[optB88-vdW] Pt3PdGe2 [Pmc21, orthorhombic]: density of states within about 0.4 eV of the Fermi level = 0.242 states/eV per atom
[r2SCAN] Cu2As2O7 [C2/c] (remark: not the ground state): lattice constant a = 7.347 Å, lattice constant b = 8.217 Å, lattice constant c = 9.838 Å
[r2SCAN] Al4Ti2Hf [I4/mmm, tetragonal], (101) surface, film 8.3 angstroms in thickness: surface energy = 1.8 J/m2
[HSE06] TiW2Si2C5 [R3m, rhombohedral], B_C center (site 3 of 5), 1 out of 20: density of states within about 0.4 eV of the Fermi level = 0.252 states/eV per atom